Calculated properties

formula	symmetry	case	theory	remark	result
an isolated pair of neutral Rh and Ba atoms	-	lowest electronic state found, head-on collision, by centre-of-mass energy	scalar-relativistic ωB97M-V	not checked against measurements	closest-approach distance at 1000 eV 0.721 Å; closest-approach distance at 3000 eV 0.522 Å
A15 Nb₃Al	-	r²SCAN geometry	r²SCAN + SOC + Boltzmann transport with a constant mean free path	the same calculation in r2SCAN missed its lab check; the lattice has imaginary phonons at 295 K in one or more functionals	apparent charge-carrier density from the modulus of the mean Hall constant at 295 K 3.88 ×10²² cm⁻³; Hall mobility μH at 295 K per nanometer of mean free path 2.00 cm² V⁻¹ s⁻¹
Ga in place of one Ta atom 1.2 Å below the Si-terminated TaSi2(10-12) surface	-	Ga relaxes off the site	rev-vdW-DF2	-	perpendicular height of gallium measured from the outermost atoms of the clean surface -0.44 Å; off-centre displacement of the gallium atom 0.88 Å; nearest-neighbor Ga–Si distance 2.71 Å; nearest-neighbor Ga–Ta distance 3.07 Å; net charge on gallium (Bader partitioning) 0.23 e; maximum host-atom displacement 0.81 Å
brookite TiO2 with 4 Al for Ti and 2 O vacancies in 8 formula units	-	most stable configuration found, fully relaxed cell	PBEsol	the same calculation in r2SCAN+rVV10 missed its lab check; the rutile cell is probably only metastable; the brookite cell is partly reconstructed; these methods wrongly put other TiO2 phases below rutile; the brookite cell's phonons weren't tested	relative phase energy E − E(rutile) -181.5 meV per formula unit
surface reaction Ru(acac)3(ads) → Ru(acac)2(ads) + acac(ads) on Ru(0001) at an initial H coverage of 5.0 nm⁻²	-	1.59 nm² cell, acac: acetylacetonate	harmonic transition-state theory on optB88-vdW//rev-vdW-DF2	the same calculation in rev-vdW-DF2 missed its lab check on clean surfaces' barriers; the search may have missed a lower arrangement of the layer; any barrier to entering the layer is left out; DFT didn't follow the whole path; may be too fast, as any rise to the separated fragments isn't counted	log10 of the probability of reaction per impinging gas molecule at 300 °C, provided the layer does not block it 0.0
zinc indium gallium oxide (ZnInGaO₄)	R3m, No. 160	As(Ga), ordered cell, defect charge +2, defect density 1e20 cm⁻³, scattering by free carriers not included	r²SCAN + T-matrix and Boltzmann transport	this method missed its lab check on dopants that give free carriers; the defect's scattering is probably a little low; the real, disordered material conducts heat much less well	⟨τph-def⁻¹⟩ at 0.5 THz 0.0088 ns⁻¹; ⟨τph-def⁻¹⟩ at 1 THz 0.12 ns⁻¹; ⟨τph-def⁻¹⟩ at 1.5 THz 0.55 ns⁻¹; ⟨τph-def⁻¹⟩ at 2 THz 1.8 ns⁻¹; ⟨τph-def⁻¹⟩ at 3 THz 27 ns⁻¹; ⟨τph-def⁻¹⟩ at 4 THz 35 ns⁻¹
aqueous conversion of [Hf(C6H5O7)(OH)2(H2O)2]⁻ (capped octahedral, singlet, ligand bound by 1 alcohol O and 2 carboxyl O, protonated at carboxyl O) to [Hf(C6H5O7)(OH)2(H2O)]⁻ (octahedral, singlet, ligand bound by 1 alcohol OH and 2 carboxyl O, protonated at coordinated alcohol O)	-	balanced by liquid water; ligand, in any protonation state: citrate	LC-ωPBE-D3(BJ)/SMD//B3LYP-D4 with no outer waters	not checked against measurements	standard Gibbs free energy change at 25 °C -8.3 kJ/mol
*HCO → *CH + *O on the Al/Ir-terminated IrAl(110) facet	-	-	optB88-vdW//rev-vdW-DF2	not checked against measurements	ΔEr (each adsorbed species calculated separately) 0.04 eV
third transition state in the aqueous cleavage of the Ge-O bond of Ge(OH)3-OSi(OH)3 (a cluster model of SiGe's oxide) by H2O2 (keeping its O-O bond)	-	3 further explicit waters, etchant at 1 mol/L, associative path; at this point: Ge-O breaks	B3LYP-D4/C-PCM	-	Ge–O distance to the leaving group 2.333 Å; unsigned wavenumber of the imaginary mode 63 cm^-1
gas-phase dissociation dmae → CH2NMe2 + HCHO	-	parent molecule: 2-dimethylaminoethoxyl radical	PBE0-D3(BJ)//ωB97X-D3(BJ)	not checked against measurements	D_0 0.39 eV
dimer-reconstructed Si(100)-(2×1) surface with each dimer atom capped by one H	-	etch step (*Si)2(*SiH)SiH + F2(g) → (*Si)2SiHF + *SiHF (F2 breaking the Si-Si dimer bond; doped with As; As in place of a subsurface Si, two bonds from the site), 1.18 nm² supercell	RPBE//r²SCAN+rVV10	not checked against measurements	reaction energy from the separated reactants to the product -6.81 eV
gas-phase dissociative ionization e⁻ + InMe2F → InMeF⁺ + CH3 + 2 e⁻	-	-	PBE0-D3(BJ)//ωB97X-D3(BJ)	not checked against measurements	thermochemical reaction threshold ΔE(0 K) 9.74 eV
GaAs(110), with one OH on each top Ga and one H on each top As	-	etch step *Ga + *AsH + HF(g) + HF(g) → *Ga-F + *AsH-H + HF(g) (HF splitting its H-F bond over Ga and AsH, with a second HF as the proton's relay), 1.35 nm² supercell	HSE06-D3(BJ)//r²SCAN+rVV10	not checked against measurements; an adsorbed atom ends beneath the surface; the surface is metastable, as it has a lower form	reaction energy from the separated reactants to the separated products, at the best site found 0.11 eV
TiI₄ adsorbate on a bare α-Al₂O₃(0001) slab	-	molecular adsorption, coverage 0.73 nm⁻²	r²SCAN+rVV10	partly dissociated, with a bond stretched by over 18%; at best metastable, as a reacted form is lower in r2SCAN+rVV10	adsorption-induced deformation energy of the surface 3.39 eV; ΔE_def of the adsorbate 4.86 eV; adsorbate-surface interaction energy E_int at the adsorbed geometry -11.35 eV; E_ads,nl (nonlocal dispersion part of the adsorption energy) -0.80 eV; adsorption-induced change in zero-point energy 0.02 eV; largest harmonic wavenumber of the adsorbed species 321 cm^-1
gas-phase dissociative ionization e⁻ + AlMe2(hfac) → AlMe2 + hfac⁺ (rearranged) + 2 e⁻	-	hfac: hexafluoroacetylacetonato	r²SCAN-D4//ωB97X-D3(BJ)	not checked against measurements	thermochemical reaction threshold ΔE(0 K) 15.95 eV
bare InP (110) substrate	-	Hf atom (in C6H18HfN3; bonded to 3 N, and to P of the surface) of the adsorbed product of the step Hf(NMe2)4 → Hf(NMe2)3* + NMe2*, areal coverage of 0.68 per square nanometer	HSE06 ΔSCF on r²SCAN+rVV10 geometries	its lab check passed, but had no case like this; its calibration, in a metal, may not carry over; the product may have lower forms; less sure for a transition metal in a compound	Hf 4f7/2 BE (vs. E_vac of the adsorbate-free surface, one-point calibration to experiment) 20.85 eV